[PET-OMat-S (machine-learned potential)] TiMnFe2Ir2Al2 (P-4m2), neutral Fe_Al (site 2 of 2), 32 atoms per supercell, pure elements as reference: formation energy E_f = 1.90 eV
[r2SCAN] Ti8Nb2CrSb5 (C2), Bi_Sb (next to 2 Nb and 8 Ti), on 1 of 10 sublattice sites: unit cell dimension a = 11.76 Å, unit-cell parameter b = 10.49 Å, lattice parameter c = 5.319 Å, average of the 10 shortest interatomic distances from the doping site = 2.957 Å, per-atom volume change ΔV/V0 = 0.610 %
[HSE03] GdTe3 (Cmcm): magnetization M = 1.75 μB/atom
[r2SCAN] HgGa4Sb4Te (R3m): unit cell dimension a = 4.379 Å, lattice parameter c = 54.23 Å